Simulation summary

Cd3BeO4 (Pmn21, No. 31)
functional: hybrid DFT (HSE06)
total magnetic moment per atom: 0.0 μ_B/atom

CuIn3P2Te2 (P-4m2, No. 115)
functional: r²SCAN+rVV10
shear modulus μ: 27 GPa
Young's modulus: 70 GPa